Se5 Sr1 Y4 in R-3m by r²SCAN+rVV10 → compression modulus 76 GPa
CaY2ScAs4 in P2/m by DFT-r2SCAN → volume-normalized absorption cross section of a small nanosphere in water (400–700 nm) 16 μm²/μm³, volume-normalized absorption cross section of a small nanosphere in water (700–1350 nm) 9.8 μm²/μm³
C2 In1 V4 Zn1 in P-6m2 by DFT-r2SCAN → V 3d partial density of states at the Fermi level per eV per V atom 0.83, Zn 3d partial density of states at the Fermi level per eV per Zn atom 0.018, In 5s partial density of states at the Fermi level per eV per In atom 0.008, In 5p partial density of states at the Fermi level per eV per In atom 0.12, C 2p partial density of states at the Fermi level per eV per C atom 0.033
Gd7 O12 in R-3 by DFT-r2SCAN → bulk resistivity times mean free path along the axis where the product is largest 52.3 ×10⁻¹⁶ Ω m², transport spin polarisation 100 %
C26H20N2O8 in P-1 by r²SCAN+rVV10 → enthalpy of formation -0.3 eV atom⁻¹
Cs2KTiBr6 in Immm by r²SCAN+U+rVV10 → J_s 0.033 T
Ge1 Hf1 Zn1 in P4/nmm by DFT-r2SCAN → per-atom electron population of the occupied Ge(4p) states 3.3, normalized first moment of the occupied Ge 4p projected density of states about E_F -4.11 eV
Mn3 V2 W1 in P4/mmm by DFT-r2SCAN (remark: may be wrong, to judge by measurements) → ⟨μ_spin(V)⟩ including induced moments 2.1 μB
LaAgTa2O7 in I-4m2 by r²SCAN shifted to the HSE06 gap → energy at which direct absorption first reaches 1 per micrometre 4.48 eV, calculated offset of the absorption onset above the band gap 1.48 eV, energy at which direct absorption first reaches 10 per micrometre 5.26 eV, optical absorption coefficient for vertical transitions at a wavelength of 589 nm 0.00 per μm, photovoltaic efficiency limit of a 0.5 μm film from direct optical transitions 0.2 %
Cu1 Sc1 Zn1 in P-6m2 by DFT-r2SCAN → NN Cu–Zn separation 2.46 Å, NN Sc–Cu separation 2.90 Å
Cl6 H2 Po1 in C2/c by r²SCAN+rVV10 → mean net atomic charge of H from Bader analysis 0.35 e, mean net atomic charge of Po from Bader analysis 1.99 e, mean net atomic charge of Cl from Bader analysis -0.45 e
Co2 Rh1 Se12 Ta4 in C2/m by r²SCAN+rVV10 → N(E_F) 0.15 per eV per atom